Computed values

strontium-doped ZrO2 in the polar Pca2_1 phase, Sr on 3.12% of cation sites with compensating V_O on 1.56% of O sites, (111) film at -3% biaxial strain, one quasi-random Zr31SrO63 cell, uniform polarization reversal with oxygen crossing the cation planes, through Pbcm by PBEsol (remark: the same calculation in r2SCAN+rVV10 missed its lab check; real films switch at far lower fields) -> intrinsic Ec from the steepest slope of the path (forward) 13.2 MV/cm, intrinsic coercive field from the maximum slope of the switching path, backward 16.7 MV/cm
a-HfO2 with a surface OH coverage of 6.7 per nm², trimethylindium adsorbed, 1.19 nm² cell, gas at 10 Pa by transition-state theory on ωB97M-V//r2SCAN+rVV10 (remark: not checked against measurements; one patch of a glass that a learned potential made) -> lg θeq for molecular adsorption at 250 °C, with no reactions considered -2.9
free-standing (011) slab of monoclinic (P21/c) ZrO2 with 8 cation layers, 1×2 cell, bare by r2SCAN+rVV10 (remark: not checked against measurements; the k-mesh can miss a band edge) -> depth of the bulk conduction band minimum below the mean vacuum level of the two faces 2.15 eV
F atom loss from gaseous SnF2Br2 to form SnFBr2 by CCSD(T)//ωB97X-D3(BJ) (remark: not checked against measurements) -> bond strength (BDE, 0 K) 4.67 eV
clean Rh(111) surface, O atom (bonded to C; O-C 1.14 Å; one of 2 alike) of intact adsorbed dicobalt hexacarbonyl tert-butylacetylene, coverage 1.01 per nm² by r2SCAN ΔSCF on r2SCAN+rVV10 geometries (remark: its lab check passed, but had no case like this; at best metastable, as a reacted form is lower) -> Fermi-referenced O 1s XPS binding energy calibrated to a single measured peak 532.74 eV
WO3(001) (monoclinic, clean surface), ordered monolayer of the alcohol C18H38O (R-OH → RO* + H*, R = octadecyl, H* on a surface anion), 3.69 molecules per nm², 2 per cell by rev-vdW-DF2 (remark: not checked against measurements; protons moved, so the layer isn't quite the equation's product) -> reaction energy per molecule relative to the uncoated surface and gas-phase molecules (negative = favorable) -2.66 eV, grafting energy per unit area from the vapour onto the ungrafted surface (negative = favourable) -9.8 eV/nm²
InGaZnO4 with an amorphous structure, O atom (bonded to 1 In, 1 Ga and 2 Zn; 2.85 Å from the defect) at an O vacancy holding one H (charge -1; as H on metal; the missing O was bonded to 1 In, 1 Ga and 1 Zn; nearest metals In at 1.8 Å, Zn at 1.9 Å, Ga at 2.1 Å, In at 2.7 Å and In at 3.5 Å) by LAK on r2SCAN geometries (remark: such values missed their lab check; a learned potential made the glass; it may ionize in a larger cell; metals trap two of the electrons, and in HSE06 such forms are almost never as stable as charge +1) -> C_Q (e²qQ/h) of ¹⁷O -1.13 MHz
Pd2Al3 intermetallic in P-3m1, no. 164, point defect Pd_Al, site of multiplicity 1 and symmetry -3m. by PBEsol + dilute-defect thermodynamics (remark: not checked against measurements) -> Arrhenius formation energy at 300 °C at exact stoichiometry 2.91 eV, apparent defect formation energy at 300 °C, 0.2 at.% excess Al 3.54 eV, apparent defect formation energy at 300 °C, 0.2 at.% excess Pd 2.14 eV
amorphous Al2O3 with 7.2 OH per nm², reaction [C3H7O]* + MoCl5 → Cl* + [C3H7O]MoCl4 at a full inhibitor layer of isopropanol (bound by iPrOH + OH* → C3H7O* + H2O; 3.6 per nm²), less one molecule per cell,, 1.11 nm² cell, gas at 10 Pa by transition-state theory on HSE06-D3(BJ)//r2SCAN+rVV10 (remark: not checked against measurements; an unconfirmed saddle; one patch of a glass that a learned potential made; the slab has a lower form; with estimated vibrations) -> Arrhenius activation energy of the reaction from the adsorbed state at 400 °C 0.10 eV, log k (base 10, k in s⁻¹) for the surface reaction from the adsorbed state at 400 °C 12.5, log10(k_rev/s⁻¹) at 400 °C 6.8, log10 of the reaction probability at 400 °C -0.4
CHNH* ⟶ HCN* + H* at the Si-terminated (011) facet of PtSi (lattice constants b < a < c) by harmonic transition-state theory on rev-vdW-DF2 (remark: this method missed its lab check on barriers) -> 200 °C forward rate constant, log10(k/s⁻¹) 0.7, 300 °C forward rate constant, log10(k/s⁻¹) 3.1, 400 °C forward rate constant, log10(k/s⁻¹) 4.8, log10(k_rev/s⁻¹) at 300 °C, per site at unit coverages 1.7
amorphous indium gallium zinc oxide with an atomic ratio of In:Ga:Zn = 1:2:1, O atom (bonded to 3 In and 1 Zn; 3.80 Å from the defect) at an O vacancy (charge +2; the missing O was bonded to 1 In, 1 Ga and 1 Zn; nearest metals Zn at 2.1 Å, Ga at 2.7 Å, In at 2.9 Å, Zn at 3.4 Å and Ga at 3.5 Å) by HSE06 on r2SCAN geometries (remark: such values missed their lab check; a learned potential made the glass; includes a lasting rearrangement of the glass) -> C_Q (e²qQ/h) of ¹⁷O -3.07 MHz
W(110) with its terrace covered by 0.9 O per nm², etch step *WO + *O → WO2(g) (the W is an adatom, and takes O from the terrace), 1.13 nm² cell by RPBE//r2SCAN+rVV10 (remark: not checked against measurements) -> E_rxn to the isolated products 4.69 eV, E_rxn to the adsorbed product state 0.01 eV, desorption energy of the volatile product 4.68 eV, ΔE_rxn with the product adsorbed in its lowest-energy form found -0.60 eV, negative of the adsorption energy of the gaseous product in its most stable adsorbed form found 5.29 eV